Computed values

At the GGA-PBE level, alpha-LiBi(110) surface (slab thickness = 11.8 Å) shows a vacuum work function of 3.90 eV.